A Ga atom (bonded to 6 O; to 5 O without the defect; 2.70 Å from the defect) at an O vacancy holding two H (charge +2; as one H on metal and a hydroxyl; the missing O was bonded to 2 Ga and 1 Zn; nearest metals Ga at 1.7 Å, Zn at 2.0 Å, Ga at 2.5 Å, Zn at 2.9 Å and Ga at 3.1 Å) in amorphous Ga-Zn oxide (Ga:Zn = 2:1) was studied in LAK on r2SCAN geometries (remark: such values missed their lab check; a learned potential made the glass; includes a lasting rearrangement of the glass), where its NQCC C_Q for Ga-71 equals -12.5 MHz. Within LAK on r2SCAN geometries, a Ga atom (bonded to 4 O at 1.86 to 1.90 Å) in amorphous indium gallium zinc oxide with an atomic ratio of In:Ga:Zn = 1:4:1 (quenched, defect-free, sample ID 5) (remark: such values missed their lab check; a learned potential made the glass; the sign means little, as η is near 1) is found to have a NQCC C_Q for Ga-71 of 17.5 MHz. A Ga atom (bonded to 5 O at 1.92 to 2.04 Å) in amorphous Ga-Zn mixed oxide with a molar Ga-to-Zn ratio of 5:1 (quenched, defect-free, sample ID 4) was studied in LAK on r2SCAN geometries (remark: such values missed their lab check; a learned potential made the glass), where its NQCC C_Q for Ga-71 equals 10.4 MHz. A Ga atom (with a share of the trapped electrons; neighbours O at 1.89, 1.91 and 1.94 Å; nearest metal Ga at 2.47 Å; 2.8 Å from the defect) at interstitial H (charge -1; as a hydroxyl; nearest metals Ga at 2.6 Å, In at 2.7 Å, Ga at 2.8 Å, Ga at 3.1 Å and Ga at 3.2 Å) in amorphous In-Ga oxide (In:Ga = 1:5) was studied in DFT-r2SCAN (remark: such values missed their lab check; a learned potential made the glass; metals trap two of the electrons, and in HSE06 such forms are almost never as stable as charge +1; includes a lasting rearrangement of the glass), where its NQCC C_Q for Ga-71 equals 18.1 MHz and its EFG asymmetry parameter η equals 0.76.